DFT results

Cd4Co (I4/m); hybrid DFT (HSE06) (remark: without LO-TO splitting); maximum zone-center phonon frequency (no LO-TO splitting): 196 1/cm
CsAuF6 (R-3m), -0.5% biaxial strain in the (0001) plane; PET-MAD-S 1.6 (machine-learned potential); strain energy: 0.123 meV atom⁻¹; average in-plane stress (tensile positive): -0.209 GPa
ordered Sr₀.₂₅Ca₀.₇₅Ge (#8), uniaxial [100] strain of -1%; DFT (PBEsol); min. optical phonon freq. at Γ (imag. as negative): 89.27 1/cm
Hf₃InIr₆Mg₂ (#71); DFT (PBEsol); E_f: -0.7 eV per atom
Ge₂LaPdZn (#119), (110)-plane biaxial strain: -1%; DFT (PBEsol); atomic volume: 19 Å³/atom
zinc-blende MgS; HSEsol; calculated band-gap energy: 4.4 eV
ordered Mg₀.₅Cd₀.₅O (#160), under an applied pressure of 2 GPa; MACE-MPA-0 (machine-learned potential); atomic volume: 14 Å³/atom
CGe₂PbSi₂ (#8); hybrid DFT (HSE06); calculated band-gap energy: 0.0 eV
Bi2Sb2STe5 (R3m); r²SCAN+rVV10; min. optical phonon freq. at Γ (imag. as negative): 16.24 1/cm
SnTe₂Zn (#166); DFT (r2SCAN); volumetric mass density: 6.612 g/cm3; average nearest-neighbour interatomic distance: 2.998 Å; length of lattice vector a: 4.260 Å; unit-cell parameter c: 42.12 Å; mean bond length between the Zn site and its 6 nearest neighbours: 2.922 Å
ordered In₀.₅Al₀.₂₅Ga₀.₂₅S (#8); r²SCAN+D3(BJ); static dielectric constant ε_0: 25
BaBi₂Ca₄O₂ (#25); DFT (PBEsol); atomic volume: 26 Å³/atom